DD-PBE0 on HSE06 geometries run on baddeleyite-type hafnium oxide, vacancy–Nb defect pair (VO–NbHf), charge 0, spin 1/2, on the O site with 4 Hf at a mean 2.20 Å, about C1 symmetry, nucleus: Hf with 7 O at 2.04 to 2.26 Å, 3.32 Å from the atom with the most spin (remark: hardly checked against measurements for such a metal; the isotropic part lacks core polarization) finished: ¹⁷⁷Hf isotropic hyperfine parameter a_iso = 7.20 MHz, ¹⁷⁷Hf dipolar HFC A_dip (A∥ = A_iso + 2A_dip) = 0.28 MHz